{"compound": "PbHg6As2S2F6", "space_group": "P3m1", "method": "r²SCAN", "magnetic moment per atom [Bohr magnetons per atom]": 0.00}
{"compound": "Bi₄Mo₁₂RbW₃₀", "space_group": "Fmmm", "method": "r²SCAN", "magnetic moment per atom [Bohr magnetons per atom]": 0.00}
{"compound": "Al₃GeIr₄K", "space_group": "P4/nmm", "method": "r2SCAN+rVV10", "magnetic moment per atom [Bohr magnetons per atom]": 0.00}
{"compound": "ThCuAsO", "space_group": "P4/nmm", "method": "r²SCAN", "magnetic moment per atom [Bohr magnetons per atom]": 0.00}
{"compound": "BOsZr", "space_group": "P6̄2m", "method": "r²SCAN", "magnetic moment per atom [Bohr magnetons per atom]": 0.00}
{"compound": "MgAl2C2", "space_group": "P42/nmc", "method": "HSEsol", "magnetic moment per atom [Bohr magnetons per atom]": 0.00}
{"compound": "As₄Ga₂GeZn", "space_group": "I4̄2m", "method": "r²SCAN", "magnetic moment per atom [Bohr magnetons per atom]": 0.00}
{"compound": "H₈RuSr", "space_group": "I4̄m2", "method": "r²SCAN", "magnetic moment per atom [Bohr magnetons per atom]": 0.00}